Within DFT (PBEsol), Ta2TiV2N5 in P3m1 is found to have a ρ(300 K) of 32 μΩ·cm.
Within DFT (r2SCAN), Nb4TiN5 in Amm2 is found to have a ρ(300 K) of 34 μΩ·cm.
IrPtCu2 in P4mm, tetragonal (using the IrNiCu2 cell parameters) was studied in DFT (PBEsol), where its ρ(300 K) equals 9 μΩ·cm.
PtAg5 in P-62m was studied in DFT (PBEsol), where its ρ(300 K) equals 3 μΩ·cm.
Within DFT (r2SCAN), Pt2Sn in I4/mmm, tetragonal is found to have a ρ(300 K) of 5 μΩ·cm.
TiMo2GaC2 in P63/mmc (on the lattice of TiMo2AlC2) was studied in DFT (PBEsol), where its ρ(300 K) equals 44 μΩ·cm.
Within DFT (PBEsol), LuAg2In in Fm-3m, cubic (using the ScAg2In cell parameters) is found to have a ρ(300 K) of 15 μΩ·cm.
Within DFT (r2SCAN), CuAl2 in Cmcm, orthorhombic is found to have a ρ(300 K) of 5 μΩ·cm. As measured, CuAl2 (I4/mcm) has a resistivity of 6 μΩ cm.
Within DFT (PBEsol), Hf2TiN in Immm is found to have a ρ(300 K) of 28 μΩ·cm.
Within DFT (r2SCAN), MoRu3 in Pmmn, orthorhombic is found to have a ρ(300 K) of 22 μΩ·cm.
Within DFT (r2SCAN), Nb3Ru4Cu in I4/mmm, tetragonal is found to have a ρ(300 K) of 30 μΩ·cm.
Within DFT (PBEsol), HfNi2Cu in I4/mmm is found to have a ρ(300 K) of 11 μΩ·cm.